Calculated properties

We ran rev-vdW-DF2//r2SCAN+rVV10 on the reaction Zn* + 2 F* + SiI4(g) → Zn vacancy + ZnFI(g) + SiFI3(g) at a top Zn atom (originally bonded to 5 F) on (110) surface of ZnF$_{2}$ (1.65 nm^2 surface supercell) (remark: r2SCAN+rVV10 missed its lab check on which materials etch) and found that its overall energy of reaction per atom etched is 1.72 eV.

When the reaction Zn* + 2 F* + 2 SiI4(g) → Zn vacancy + ZnI2(g) + 2 SiFI3(g) at a top Zn atom (originally bonded to 4 F and 1 O) on fluorinated wurtzite ZnO(10-10), with 11.9 F per nm² (1.34 nm² cell) is calculated with ωB97M-V//r2SCAN+rVV10 (remark: r2SCAN+rVV10 missed its lab check on which materials etch; the surface is metastable, as it has a lower form), the overall energy of reaction per atom etched is -0.35 eV.

When the reaction Al* + 3 F* + HCOOH(g) → Al vacancy + AlF2(HCOO)(g) + HF(g) at a top Al atom (originally bonded to 5 F) on amorphous AlF$_{3}$ (1.39 nm^2 surface supercell) is calculated with RPBE//r2SCAN+rVV10 (remark: r2SCAN+rVV10 missed its lab check on which materials etch; one site of one small amorphous model), the overall energy of reaction per atom etched is 2.26 eV.

When the reaction Hf* + 4 F* + 4 Al(CH3)3(g) → Hf vacancy + Hf(CH3)4(g) + 4 AlF(CH3)2(g) at a top Hf atom (originally bonded to 6 F) on amorphous HfOF$_{2}$ (1.39 nm^2 surface supercell) is calculated with RPBE//r2SCAN+rVV10 (remark: r2SCAN+rVV10 missed its lab check on which materials etch; one site of one small amorphous model), the overall energy of reaction per atom etched is 2.08 eV.